1. Cs2ZnF5 (P4/mmm), +2% biaxial strain in the (001) plane, other dimensions held: HSE calculated band gap 0.00 eV